First-principles data

## titanium tantalum silicide TiTaSi4 (Amm2), neutral Ta_Ti, 30-atom cell, from the pure elements
r²SCAN+D3(BJ) results
remark: doubtful: it includes the strain energy of another functional's geometry
formation enthalpy: 1.02 eV

## AlAs3Ga2In3P3 (P31m), neutral P_As (next to 1 Al and 3 In), 36-atom cell, from the pure elements
PET-OMat-S+D3(BJ) (machine-learned potential) results
formation enthalpy: -0.26 eV

## Pt3S2Se4 (P-3m1), neutral Se vacancy (site 2 of 2), 36-atom cell, from the pure elements
PBE+D3(BJ) results
formation enthalpy: 2.04 eV

## N2SeTh2 (I4/mmm), neutral Vac_Se, 25-atom cell, from the pure elements
MACE-MPA-0+D3(BJ) (machine-learned potential) results
formation enthalpy: 3.72 eV

## AlGaNP (P3m1), neutral Ga_N, 36-atom cell, from the pure elements
PBE results
remark: doubtful: it includes the strain energy of another functional's geometry
formation enthalpy: 3.29 eV

## zirconium telluride ZrTe2 (P-3m1), neutral Vac_Zr, 27-atom cell, Te-rich
PBE+D3(BJ) results
formation enthalpy: 1.71 eV

## Si3Ge5 (P-43m), neutral Ge interstitial, 32-atom cell, Si-rich
PBE results
formation enthalpy: 3.57 eV

## Al-Cu compound Al2Cu (Cmcm), neutral Vac_Cu, 36-atom cell, Al-rich
PBEsol results
formation enthalpy: 0.65 eV

## ScTaPt2Ga2 (Pmc21), neutral Pt vacancy (4-fold site), 24-atom cell, from the pure elements
r2SCAN results
formation enthalpy: 2.10 eV

## CsCl-type AlRu, neutral Al_Ru, 32-atom cell, Ru-rich
r2SCAN results
formation enthalpy: 1.50 eV

## 2H-Se2W, neutral W_i, 24-atom cell, Se-rich
PBE results
remark: doubtful: it includes the strain energy of another functional's geometry
formation enthalpy: 7.70 eV

## Mg2Zn5O7 (R3m), neutral Zn-on-Mg antisite (site 1 of 2), 42-atom cell, from the pure elements
PBEsol results
remark: doubtful: it includes the strain energy of another functional's geometry
formation enthalpy: 2.24 eV